Calculated properties

At the transition-state theory on r2SCAN+rVV10 level, the reaction O-H* + HfCl4 → O-HfCl3* + HCl at a full inhibitor layer of dichlorodimethylsilane (bound by SiMe2Cl2 + H* → SiC2H6Cl* + HCl; 2.8 per nm²) on amorphous SiO2 surface bearing 4.1 OH groups per nm² (1.45 nm² cell, gas at 10 Pa) (remark: not checked against measurements; one patch of a glass that a learned potential made; the slab has a lower form; with estimated vibrations) shows an Arrhenius activation energy of the surface reaction starting from the adsorbed state at 250 °C of 0.68 eV, a base-10 logarithm of the Arrhenius A factor for reaction from the adsorbed precursor state in s⁻¹ at 250 °C of 13.1, a common logarithm of the forward reaction rate coefficient (per second, from the adsorbed state) at 250 °C of 6.5, a log10 k_r (reverse reaction, k_r in s⁻¹) at 250 °C of 9.8, an Arrhenius-form activation energy for release of the gaseous product from the surface at 250 °C of 0.40 eV and a log10 of the prefactor of desorption of the gaseous product in s⁻¹ at 250 °C of 15.6.
At the transition-state theory on HSE06-D3(BJ)//r2SCAN+rVV10 level, the reaction [C5H9O2]* + Ru(tmm)(CO)3 → [C5H9O2]Ru(tmm)(CO)2* + CO (Ru(tmm)(CO)3 = tricarbonyl(trimethylenemethane)ruthenium) at a full inhibitor layer of pivalic acid (bound by tBuCOOH + NH2* → C5H9O2* + NH3; 3.4 per nm²), less one molecule per cell, on amorphous Si3N4, surface groups: 4.3 NH2/nm² + 4.3 NH/nm² (1.16 nm² cell, gas at 10 Pa) (remark: not checked against measurements; its edge-sharing tetrahedra may be unusually reactive; one patch of a glass that a learned potential made; the slab has a lower form; with estimated vibrations) shows an Arrhenius activation energy of the surface reaction starting from the adsorbed state at 250 °C of 1.88 eV, a common logarithm of the forward reaction rate coefficient (per second, from the adsorbed state) at 250 °C of -4.6, a log10 k_r (reverse reaction, k_r in s⁻¹) at 250 °C of 9.9 and a log10 of the reactive uptake coefficient at 250 °C of -16.3.